DFT results

Mn2CoPd (P4/mmm)
functional: TPSS
ΔH$_f$: -0.1 eV atom⁻¹

ordered Sn$_{0.25}$Ge$_{0.75}$O$_2$ (No. 65)
functional: PBEsol
ΔH$_f$: -1.7 eV atom⁻¹